Calculated properties

DD-PBE0 on HSE06 geometries gives a vacant N site neighboring Zn incorporated on the Ga sublattice (Vac_{N}–Zn_{Ga}) in wurtzite GaN (No. 186) (charge state +1, total spin 1/2, point group approx. Cs) (remark: this charge is never the stable one) a net spin on all the Ga atoms of 0.57 electrons, a net spin on all the N atoms of 0.34 electrons and a net spin on all the Zn atoms of 0.09 electrons.
DD-PBE0 on HSE06 geometries predicts that Rh incorporated on the Ga sublattice (Rh_{Ga}) in monoclinic Ga2O3 (charge +2, spin 1, on the Ga site with 6 O at a mean 2.00 Å, about Cs symmetry) has a net spin on all the Ga atoms of 0.00 electrons, a net spin on all the O atoms of 0.91 electrons and a net spin on all the Rh atoms of 1.09 electrons.
PBEsol on HSE06 geometries predicts that Zn incorporated on the Ga sublattice neighboring O incorporated on the P sublattice (Zn_{Ga}–O_{P}) in zinc-blende GaP (No. 216) (charge state -1, total spin 1/2, point group approx. Cs) (remark: this charge is never the stable one) has a net spin on all the Ga atoms of 0.53 electrons, a net spin on all the O atoms of 0.10 electrons, a net spin on all the P atoms of 0.34 electrons and a net spin on all the Zn atoms of 0.02 electrons.